First-principles data

Q: What does r²SCAN+SOC give for YN2 (C2/c)?
A: The DOS within ~0.2 eV of EF is 0.481 states/eV per atom.

Task: estimate the HISS result for cubic Ti2Rh6B (Fm-3m).
Answer: DOS within ~0.2 eV of EF 0.387 states/eV per atom

Q: What does WC give for cubic ordered ScAl0.5In0.5 (Fm-3m)?
A: The DOS within ~0.2 eV of EF is 0.522 states/eV per atom and the avg. Fermi velocity vF is 2.817 10⁵ m/s.

Task: estimate the vdW-DF-cx result for rhombohedral Ta2GaC (R-3m).
Answer: DOS within ~0.2 eV of EF 0.461 states/eV per atom and avg. Fermi velocity vF 4.981 10⁵ m/s

Q: What does HISS give for hexagonal LaRh2Zn3 (P6/mmm) (-1% uniaxial deformation along [1-100])?
A: The DOS within ~0.2 eV of EF is 0.487 states/eV per atom, the strain-induced change in total energy is 0.411 meV/atom and the σ_uniaxial (tensile > 0) is -0.719 GPa.

Task: estimate the r²SCAN+SOC result for hexagonal Hf3Sn (P63/mmc).
Answer: DOS within ~0.2 eV of EF 0.722 states/eV per atom

Task: estimate the DFT-LDA result for tetragonal CuO (P42/mmc) (-1.6% uniaxial deformation along [100]).
Answer: DOS within ~0.2 eV of EF 0.562 states/eV per atom, avg. Fermi velocity vF 2.960 10⁵ m/s, strain-induced change in total energy 1.439 meV/atom and σ_uniaxial (tensile > 0) -2.753 GPa

Task: estimate the HSEsol result for tetragonal V5RuSi2 (P-4m2) (using the V5RuGe2 cell parameters).
Answer: DOS within ~0.2 eV of EF 0.362 states/eV per atom